DFT results

ωB97M-V//ωB97X-D3(BJ) predicts that CF₂⁻ formation by gas-phase elimination of atomic H from CHF₂⁻ (remark: not checked against measurements) has a D(0 K) of 3.22 eV. ωB97M-V//ωB97X-D3(BJ) gives the gas-phase dissociation Ru(EtCp)(CO)⁺ → Ru(EtCp)⁺ + CO (remark: not checked against measurements) a D(0 K) of 1.53 eV. ωB97M-V//ωB97X-D3(BJ) gives the gas-phase dissociation SnMe3I⁺ → SnMe2I + CH3⁺ (remark: not checked against measurements) a D(0 K) of 4.07 eV. ωB97M-V//ωB97X-D3(BJ) predicts that Cl loss from TeOCl⁺ to give TeO⁺ in the gas phase (remark: not checked against measurements) has a D(0 K) of 2.67 eV. ωB97M-V//ωB97X-D3(BJ) predicts that the gas-phase dissociation Ga(EtCp)Me2⁺ (rearranged) → Ga(EtCp)Me⁺ + CH3 (remark: not checked against measurements) has a D(0 K) of 0.96 eV. ωB97M-V//ωB97X-D3(BJ) gives loss of F⁻ from gaseous TaF₂Cl₂⁻ to give TaFCl₂ (remark: not checked against measurements; a ground state's spin is unsure; spin-contaminated) a D(0 K) of 4.46 eV. ωB97M-V//ωB97X-D3(BJ) predicts that the gas-phase dissociation ZrCl(OEt)⁺ → Zr(OEt) + Cl⁺ (remark: not checked against measurements) has a D(0 K) of 11.75 eV. ωB97M-V//ωB97X-D3(BJ) predicts that the gas-phase dissociation Zn(iPr)2⁻ → Zn(iPr) + iPr⁻ (remark: not checked against measurements; the ion is at best metastable) has a D(0 K) of 2.43 eV. ωB97M-V//ωB97X-D3(BJ) predicts that Br loss from TeOBr₂⁺ to give TeOBr⁺ in the gas phase (remark: not checked against measurements) has a D(0 K) of 1.12 eV. ωB97M-V//ωB97X-D3(BJ) gives the gas-phase dissociation W(NH2)3⁺ → W(NH2)2 + NH2⁺ (remark: not checked against measurements; a ground state's spin is unsure) a D(0 K) of 9.04 eV. ωB97M-V//ωB97X-D3(BJ) predicts that the fragmentation of gas-phase Mn(CO)₅⁺ to CO⁺ and neutral Mn(CO)₄ (remark: not checked against measurements; the double hybrid and the other functionals disagree; far from the other functionals; a ground state's spin is unsure) has a D(0 K) of 8.85 eV. ωB97M-V//ωB97X-D3(BJ) gives the gas-phase reaction YCl₃(C₂H₄)⁻ → YCl₃⁻ + C₂H₄ (remark: not checked against measurements) a D(0 K) of 1.18 eV.